Simulation summary

1. BaSnO3–LaLu0.5Al0.5O3 heterointerface (substrate: NdScO3(001)): a dielectric-dependent hybrid + SOC (remark: this method failed a lab check: barrier for electrons) conduction band step from BaSnO3 to LaLu0.5Al0.5O3 3.625 eV
2. P21 HfZrO4(001) [ferroelectric hafnia (100)] on I222 Ag2BaSnS4(001): r²SCAN+rVV10 work of separation 0.55 J/m², shortest interfacial contact distance 2.40 Å, dipole-induced potential shift at the interface 0.66 eV
3. orthorhombic CaZrO3(010) covered by tetragonal BaWO4(001): r²SCAN+rVV10 work of separation 1.44 J/m², shortest interfacial contact distance 2.28 Å, dipole-induced potential shift at the interface -0.16 eV
4. tetragonal InGaSb2(001) [zincblende (100)] on a cubic GaSb(100) substrate, coincidence cell 2: DFT-HSE06 (remark: not checked against measurements) valence band step from GaSb to InGaSb2 0.09 eV, conduction band step from GaSb to InGaSb2 -0.44 eV
5. amorphous SiO2/largely crystalline HfO2 with an oxide layer whose cations are 75% Ba and 25% Mg: r²SCAN with HSE06's opening (remark: a learned potential made the glass) computed band gap of the slab 4.614 eV
6. HfN on Ge(001): r²SCAN with HSE06 band edges (remark: this method failed its lab check) Ec − EF at the interface 0.54 eV, EF − Ev at the interface 0.11 eV
7. crystalline Hf3ZrN4/a-HfSiO4 interface, with 4.5 interfacial O atoms per nm²: DFT-r2SCAN (remark: a learned potential made the glass; this method failed its lab check) WF_eff 4.333 eV
8. Ru(0001) bonded to GaN(11−20): r²SCAN+rVV10 with HSE06 band edges Ec − EF at the interface 1.25 eV [experiment: Ru on GaN: Schottky barrier for electrons = 0.73 eV (n-type, Pt/Ru bilayer contact, I-V)]